Calculated properties

Within r2SCAN+rVV10, rhombohedral AsCuGeNi (R-3m, No. 166) is found to have a D_calc of 7.47 g cm⁻³, a formation energy with respect to competing phases of 218 meV per atom, a cohesion energy of 4.01 eV/atom and a density of states at the Fermi level of 0.30 per eV per atom.

orthorhombic NaNbO3 (120) (Pnma, No. 62) was studied in r2SCAN, where its ionisation energy equals 7.11 eV.